First-principles data

monoclinic ZrO2 [P2_1/c], gallium–scandium defect pair (Ga_{Zr}–Sc_{Zr}), charge -1, spin 1/2, about C1 symmetry, nucleus: Zr with 7 O at 2.05 to 2.27 Å, 3.68 Å from the atom with the most spin by r2SCAN on HSE06 geometries (remark: this charge is never the stable one; the isotropic part is numerically unsure by about 3 MHz; the isotropic part lacks core polarization; in a test radical the isotropic part was over 25% off the all-electron value) -> isotropic ⁹¹Zr hyperfine coupling a 0.71 MHz
HfZrO4 [Pc], Rh on Hf's site, polar orthorhombic phase, Hf and Zr in alternate (001) planes, charge 0, spin 1/2, about C1 symmetry, nucleus: Zr with 7 O at 2.06 to 2.29 Å, 3.62 Å from the atom with the most spin by r2SCAN on HSE06 geometries (remark: hardly checked against measurements for such a metal; the isotropic part is numerically unsure by about 3 MHz; the isotropic part lacks core polarization; in a test radical the isotropic part was over 25% off the all-electron value) -> isotropic ⁹¹Zr hyperfine coupling a -12.6 MHz